Computed values

single tantalum atom adsorbed on the Si-terminated (10-12) facet of TaSi2 in the C40 structure, bulk-terminated, minimum-surface-energy termination
functional: RPBE
remark: not checked against measurements; its lowest form is Ta on Si's site plus Si adatom; uses lower magnetic states in which it wasn't relaxed; this ideal face wouldn't be stable in equilibrium
effective formation energy for the stoichiometric composition of the bulk at 300 °C, relative to that bulk: 1.39 eV

Si monovacancy on C11b MoSi2(112) with Si termination, top atoms rearranged into the most stable geometry found in the bulk-terminated surface cell
functional: RPBE
remark: not checked against measurements; may depend on the cell's size; this form of the face wouldn't be stable in equilibrium; may not be converged with the cell's size
effective formation energy for the stoichiometric composition of the bulk at 300 °C, relative to that bulk: 0.79 eV

the W adatom on Si-terminated C11b WSi2(112), top atoms shifted to the lowest form found in the cut's own cell
functional: RPBE
remark: not checked against measurements; its lowest form is W on Si's site plus Si adatom; may depend on the cell's size; uses lower magnetic states in which it wasn't relaxed; this form of the face wouldn't be stable in equilibrium; may not be converged with the cell's size
effective formation energy for the stoichiometric composition of the bulk at 300 °C, relative to that bulk: 2.24 eV